Calculations on the cyclo[CH₂CH₂CH₂CH₂CHCH] surface species on molybdenum (321) with r2SCAN+rVV10//rev-vdW-DF2 (remark: the same calculation in rev-vdW-DF2 missed its lab check) yield a chemisorption or physisorption energy (negative if bound) of -2.20 eV and a formation energy relative to CH₄(g) and H₂(g) of 3.71 eV.

With RPBE//rev-vdW-DF2, we obtain for CH3CH2CHCH2 adsorbed on Ru(0001) (remark: the same calculation in rev-vdW-DF2 missed its lab check) a chemisorption or physisorption energy (negative if bound) of -0.28 eV and a formation energy relative to CH₄(g) and H₂(g) of 3.55 eV.

With r2SCAN+rVV10, we obtain for imidazole adsorbed on diamond(100)-(2×1), with one H on each dimer atom (molecular adsorption, coverage 0.99 nm⁻²) (remark: not checked against measurements) an E_slab+ads − E_slab − E_ads,free of -0.38 eV.

Calculations on acetylacetone (enol) adsorbed on bare Si(100), with buckled dimers (p(2×2)) (molecular adsorption, coverage 0.85 nm⁻²) with HSE06-D3//r2SCAN+rVV10 (remark: the same calculation in r2SCAN+rVV10 missed its lab check; at best metastable, as a reacted form is lower in r2SCAN+rVV10) yield an E_slab+ads − E_slab − E_ads,free of -2.57 eV.

With RPBE-D3//r2SCAN+rVV10, we obtain for N2H4 adsorbed on α-cristobalite SiO2(101) with 4.9 Si-CH3 per nm² (coverage 0.61 per nm², intact) (remark: not checked against measurements) an E_slab+ads − E_slab − E_ads,free of -0.39 eV.

Calculations on TiCl₄ on bare germanium(111), (2×2) with adatoms and rest atoms (molecular adsorption, coverage 0.60 nm⁻²) with ωB97M-V//r2SCAN+rVV10 (remark: the same calculation in r2SCAN+rVV10 missed its lab check; at best metastable, as a reacted form is lower in r2SCAN+rVV10) yield an E_slab+ads − E_slab − E_ads,free of -0.96 eV.

Calculations on SiHMe3 adsorbed on bare amorphous InGaZnO4 (coverage 0.86 per nm², intact) with HSE06-D3//r2SCAN+rVV10 (remark: not checked against measurements; one small patch, and a learned potential made the glass; at best metastable, as a reacted form is lower in r2SCAN+rVV10) yield an E_slab+ads − E_slab − E_ads,free of -1.17 eV.

With r2SCAN+rVV10, we obtain for SiH2(NMe2)2 adsorbed on TiN(111), with a full layer of NH in the places of the next N (molecular adsorption, coverage 1.08 nm⁻²) (remark: not checked against measurements; an idealized termination) an E_slab+ads − E_slab − E_ads,free of -0.53 eV.

Calculations on Al(C2H5)F2 adsorbed on Al-terminated Al3Ti(110) with rev-vdW-DF2 (remark: this method missed its lab check) yield a chemisorption or physisorption energy (negative if bound) of -1.92 eV and a formation energy taking Al(s), CH₄(g), HF(g) and H₂(g) as the reference states of -3.18 eV.

Calculations on F* on Al/Ni-terminated NiAl(110) with rev-vdW-DF2 (remark: this method missed its lab check) yield a chemisorption or physisorption energy (negative if bound) of -4.89 eV and a formation energy relative to HF(g) and H₂(g) of -0.99 eV.

Calculations on H2O adsorbed on fluorinated rutile TiO2(110), with 5.2 terminal F and 5.2 bridging F per nm² (coverage 0.87 per nm², intact) with RPA@PBEsol//r2SCAN+rVV10 (remark: not checked against measurements; depends on the slab's thickness; the surface is metastable, as it has a lower form) yield an E_slab+ads − E_slab − E_ads,free of -0.36 eV.

With r2SCAN+rVV10//rev-vdW-DF2, we obtain for HCl adsorbed on the mixed nickel/silicon-terminated (111) face of NiSi already covered with 10.4 oxygen atoms per square nanometer (slab area 1.16 × 10⁻¹⁴ cm² per cell) (remark: the same calculation in rev-vdW-DF2 missed its lab check on clean surfaces; the surface itself rearranges; the layer rearranges into a lower form than its reference; the layer has a lower arrangement that the search missed; the search may have missed a lower arrangement of the layer; may include a further rebuilding of the surface) a chemisorption or physisorption energy (negative if bound) of -0.40 eV.